| crystal | symmetry | functional | result |
|---|---|---|---|
| scandium zinc silicide (ScZnSi) | P-6m2 | r2SCAN+rVV10 | theoretical density 4.49 g/cm³; energy relative to the most stable decomposition products 47 meV per atom; cohesive energy Ec 4.14 eV per atom; density of states at the Fermi level 0.41 per eV per atom |
| Sr-Pt-Al compound SrPt2Al2 | I4/mmm | r2SCAN, from the optical spectrum | intraband plasma energy ħω_p 5.85 eV |
| magnesium palladium boride (Mg2PdB2) | P-6m2 | isotropic Eliashberg theory in r2SCAN | Tc (isotropic Migdal–Eliashberg) 2.0 K |
| Ca-Pd compound Ca2Pd | I4/mmm | r²SCAN | resistivity ρ at 300 K 9.1 micro-ohm cm |